{"formula": "TlGeSbCl6", "sg": "P312", "xc": "WC", "electron effective mass m* [m_0]": 0.51}
{"formula": "Nb2W4Mo3", "sg": "P-3m1", "xc": "PET-OMAD-S (machine-learned potential)", "lowest zone-centre optic mode frequency (negative when imaginary) [cm^-1]": 102.8}
{"formula": "AgSrF4", "sg": "I4/mcm", "case": "constrained to the CaAgF4 lattice", "xc": "r²SCAN", "remark": "without LO-TO splitting", "highest optical phonon frequency at Γ [cm^-1]": 479}
{"formula": "NbTaCN", "sg": "Imm2", "xc": "r²SCAN", "formation energy per atom [eV/atom]": -0.81}